Crystal, Symmetry, expt., Theory, Remark, Magnetic moment [μB per atom]
Sr2BrCl3, "Pn-3m, No. 224", -, r2SCAN, -, 0.00
Rb2SeBr6, "Fm-3m, No. 225", -, r2SCAN+rVV10, -, 0.00
PdNpTe, P63/mmc, -, PBE, -, 1.64
Mn2OBr2, "Fddd, No. 70", -, r2SCAN, -, 0.00
graţianite (MnBi2S4), -, -, r2SCAN, -, 0.00
TbZn, Pm-3m, saturation moment per atom = 4.18 μB (CsCl type), PBE, 4f moments left out, 0.00
Th4C2Cl5, "Immm, No. 71", -, r2SCAN, -, 0.00
AuFeLi4Cl8, "Cmmm, No. 65", -, r2SCAN+U, -, 0.00